Simulation summary

According to DFT-HSE06, Pca2_1 HfO₂:(La,Si) with 12.5% La and 6.25% Si on the cation sublattice and 3.12% charge-compensating V_O on the O sublattice (σ = 0, single SQS configuration, Hf₂₆La₄Si₂O₆₂) (remark: not checked against measurements) has an average high-frequency dielectric constant ε∞ of 4.25.
According to DFT-HSE06, orthorhombic HfO₂ (Pca21, No. 29) with 6.25% of its cations replaced by La, one (001) cation plane being filled before the adjacent one is started, and 1.56% of its O sites left vacant to balance the charge (fully relaxed Hf₃₀La₂O₆₃ supercell) (remark: not checked against measurements) has an average high-frequency dielectric constant ε∞ of 4.40.
At the DFT (LDA) level, La-Mo co-doped m-Hf₀.₅Zr₀.₅O₂ (P21/c), 12.5 cat% La and 6.25 cat% Mo (σ = 0, single SQS configuration, Hf₁₃Zr₁₃La₄Mo₂O₆₄) (remark: not checked against measurements; the monoclinic phase is strongly distorted) shows an average high-frequency dielectric constant ε∞ of 5.35.
At the DFT-r2SCAN level, Pca2₁ ZrO₂ with Ca on 3.12% and W on 3.12% of the cation sites (σ = 0, single SQS configuration, Zr₃₀CaWO₆₄) (remark: not checked against measurements) shows an average high-frequency dielectric constant ε∞ of 5.05.
At the DFT (LDA) level, monoclinic (P21/c) Hf0.25Zr0.75O2 with Si on 6.25% of the cation sites (stress-free, one quasi-random Zr23Hf7Si2O64 cell) (remark: not checked against measurements) shows an average high-frequency dielectric constant ε∞ of 5.09.
According to DFT-r2SCAN, ZrO₂, tetragonal, S.G. P42/nmc, cation sites 3.12% Si and 3.12% Ce (σ = 0, single SQS configuration, Zr₃₀SiCeO₆₄) (remark: not checked against measurements) has an average high-frequency dielectric constant ε∞ of 5.09.
At the DFT-r2SCAN level, tetragonal (P42/nmc) Hf0.5Zr0.5O2 with Ba on 3.12% of the cation sites and Ta on 6.25% of the cation sites (stress-free, one quasi-random Zr15Hf14Ta2BaO64 cell) (remark: not checked against measurements; the tetragonal cell is distorted, and is tetragonal only on average) shows an average high-frequency dielectric constant ε∞ of 4.85.
At the DFT (LDA) level, cerium-doped tetragonal-phase HfO₂ (P42/nmc), doping level 12.5% of cation sites (in-plane lattice fixed to the polar phase's (001) plane at -2% biaxial strain, most stable orientation of this phase, one Hf₂₈Ce₄O₆₄ special quasirandom structure) (remark: not checked against measurements; the tetragonal cell is distorted, and is tetragonal only on average; the cell is held, and may deform if free) shows an average high-frequency dielectric constant ε∞ of 5.55.
At the r2SCAN+rVV10 level, polar orthorhombic (Pca21) ZrO2 with Mg on 6.25% of the cation sites and Ta on 12.5% of the cation sites (stress-free, one quasi-random Zr26Ta4Mg2O64 cell) (remark: not checked against measurements) shows an average high-frequency dielectric constant ε∞ of 5.05.
At the DFT-HSE06 level, O-deficient, Tb-doped monoclinic ZrO₂ (P21/c), 12.5% of cation sites holding Tb and 3.12% of O sites empty for charge neutrality (σ = 0, single SQS configuration, Zr₂₈Tb₄O₆₂) (remark: not checked against measurements) shows an average high-frequency dielectric constant ε∞ of 4.38.
At the r2SCAN+rVV10 level, N,H-codoped tetragonal HfO₂ (P42/nmc) with anion-site fractions of 1.56% N and 1.56% H (fully relaxed Hf₃₂O₆₂NH supercell) (remark: not checked against measurements) shows an average high-frequency dielectric constant ε∞ of 4.84.
According to DFT-r2SCAN, Si-doped monoclinic Hf₀.₂₅Zr₀.₇₅O₂ (P21/c) with 3.12% of cation sites substituted (σ = 0, single SQS configuration, Zr₂₄Hf₇SiO₆₄) (remark: not checked against measurements) has an average high-frequency dielectric constant ε∞ of 4.72.
At the DFT-PBEsol level, monoclinic HfO₂ of space group P21/c doped with Gd at a 12.5% cation-site fraction and F at a 6.25% anion-site fraction (σ = 0, single SQS configuration, Hf₂₈Gd₄O₆₀F₄) (remark: not checked against measurements) shows an average high-frequency dielectric constant ε∞ of 4.74.
According to DFT-PBEsol, Pca2_1 ZrO₂:(La,Sc) with 3.12% La and 3.12% Sc on the cation sublattice and 1.56% charge-compensating V_O on the O sublattice (σ = 0, single SQS configuration, Zr₃₀LaScO₆₃) (remark: not checked against measurements) has an average high-frequency dielectric constant ε∞ of 5.48.
According to DFT-HSE06, tetragonal (P42/nmc) HfO2 with Al on 3.12% of the cation sites, Y on 3.12% of the cation sites and compensating vacancies on 1.56% of the O sites (stress-free, one quasi-random Hf30AlYO63 cell) (remark: not checked against measurements; the tetragonal cell is distorted, and is tetragonal only on average) has an average high-frequency dielectric constant ε∞ of 4.32.
At the DFT-PBEsol level, P42/nmc-phase Hf₀.₇₅Zr₀.₂₅O₂ whose cation sites are 12.5% Y and whose O sites are 3.12% vacant, the vacancies compensating the dopant (σ = 0, single SQS configuration, Hf₂₁Zr₇Y₄O₆₂) (remark: not checked against measurements) shows an average high-frequency dielectric constant ε∞ of 5.14.
At the DFT-r2SCAN level, Sc-V co-doped m-HfO₂ (P21/c), 6.25 cat% Sc and 6.25 cat% V (σ = 0, single SQS configuration, Hf₂₈Sc₂V₂O₆₄) (remark: not checked against measurements) shows an average high-frequency dielectric constant ε∞ of 4.80.
At the r2SCAN+rVV10 level, monoclinic (P21/c) Hf0.5Zr0.5O2 with Y on 3.12% of the cation sites and F on 1.56% of the anion sites (stress-free, one quasi-random Zr16Hf15YO63F cell) (remark: not checked against measurements) shows an average high-frequency dielectric constant ε∞ of 4.69.
According to r2SCAN+rVV10, P42/nmc-phase HfO₂ whose cation sites are 6.25% Li and whose O sites are 4.69% vacant, the vacancies compensating the dopant (σ = 0, single SQS configuration, Hf₃₀Li₂O₆₁) (remark: not checked against measurements; the tetragonal cell is distorted, and is tetragonal only on average) has an average high-frequency dielectric constant ε∞ of 4.57.
At the DFT-HSE06 level, La-P co-doped m-Hf₀.₅Zr₀.₅O₂ (P21/c), 3.12 cat% La and 3.12 cat% P (σ = 0, single SQS configuration, Hf₁₅Zr₁₅LaPO₆₄) (remark: not checked against measurements) shows an average high-frequency dielectric constant ε∞ of 4.32.
At the DFT (LDA) level, ZrO₂:Al (tetragonal P42/nmc, 6.25 cat.% Al, compensating V_O at 1.56% of O sites, dopants sequentially filling adjacent cation planes ⊥ polar-phase c axis) (fully relaxed Zr₃₀Al₂O₆₃ supercell) (remark: not checked against measurements) shows an average high-frequency dielectric constant ε∞ of 5.44.
At the DFT-PBEsol level, P42/nmc-phase Hf₀.₇₅Zr₀.₂₅O₂ whose cation sites are 12.5% Gd and whose O sites are 3.12% vacant, the vacancies compensating the dopant (σ = 0, single SQS configuration, Hf₂₁Zr₇Gd₄O₆₂) (remark: not checked against measurements; the cell is held, and may deform if free; nearer to cubic than to tetragonal) shows an average high-frequency dielectric constant ε∞ of 5.16.
According to DFT-PBEsol, P42/nmc-phase Hf₀.₂₅Zr₀.₇₅O₂ whose cation sites are 12.5% La and whose O sites are 3.12% vacant, the vacancies compensating the dopant (σ = 0, single SQS configuration, Zr₂₁Hf₇La₄O₆₂) (remark: not checked against measurements; the tetragonal cell is distorted, and is tetragonal only on average) has an average high-frequency dielectric constant ε∞ of 5.36.
At the DFT-PBEsol level, polar orthorhombic (Pca21) ZrO2 with Al on 12.5% of the cation sites and compensating vacancies on 3.12% of the O sites, with the dopants filling adjacent cation planes in turn, normal to the polar phase's c axis (stress-free, Zr28Al4O62 cell) (remark: not checked against measurements) shows an average high-frequency dielectric constant ε∞ of 5.22.
At the DFT-HSE06 level, titanium-doped Hf₀.₇₅Zr₀.₂₅O₂ in the polar Pca2_1 phase, Ti on 3.12% of cation sites (σ = 0, single SQS configuration, Hf₂₃Zr₈TiO₆₄) (remark: not checked against measurements) shows an average high-frequency dielectric constant ε∞ of 4.53.
According to DFT-HSE06, Pca2₁ HfO₂ with Al on 3.12% and P on 3.12% of the cation sites (σ = 0, single SQS configuration, Hf₃₀AlPO₆₄) (remark: not checked against measurements; a more distorted form of the stress-free polar phase is lower) has an average high-frequency dielectric constant ε∞ of 4.32.
According to DFT (LDA), vacancy-compensated Pr-doped Pca2₁ Hf₀.₅Zr₀.₅O₂, Pr on 6.25% of cation sites and vacancies on 1.56% of O sites (σ = 0, single SQS configuration, Hf₁₅Zr₁₅Pr₂O₆₃) (remark: not checked against measurements) has an average high-frequency dielectric constant ε∞ of 5.28.
According to DFT-r2SCAN, Sr-Nb co-doped m-ZrO₂ (P21/c), 6.25 cat% Sr and 12.5 cat% Nb (σ = 0, single SQS configuration, Zr₂₆Nb₄Sr₂O₆₄) (remark: not checked against measurements) has an average high-frequency dielectric constant ε∞ of 4.96.
According to DFT-PBEsol, monoclinic Hf₀.₅Zr₀.₅O₂ of space group P21/c doped with La at a 12.5% cation-site fraction and F at a 6.25% anion-site fraction (σ = 0, single SQS configuration, Hf₁₄Zr₁₄La₄O₆₀F₄) (remark: not checked against measurements) has an average high-frequency dielectric constant ε∞ of 4.92.
At the DFT-HSE06 level, Pca2₁ Hf₀.₅Zr₀.₅O₂ with Ge on 3.12% and Ce on 3.12% of the cation sites (σ = 0, single SQS configuration, Hf₁₅Zr₁₅GeCeO₆₄) (remark: not checked against measurements) shows an average high-frequency dielectric constant ε∞ of 4.57.
At the DFT-r2SCAN level, Se-for-anion substituted P42/nmc ZrO₂, 3.12% of the anion sites (fully relaxed Zr₃₂O₆₂Se₂ supercell) (remark: not checked against measurements; the tetragonal cell is distorted, and is tetragonal only on average; the cell is held, and may deform if free) shows an average high-frequency dielectric constant ε∞ of 5.24.
At the DFT (LDA) level, monoclinic (P21/c) HfO2 with Ho on 6.25% of the cation sites and compensating vacancies on 1.56% of the O sites (stress-free, one quasi-random Hf30Ho2O63 cell) (remark: not checked against measurements) shows an average high-frequency dielectric constant ε∞ of 4.90.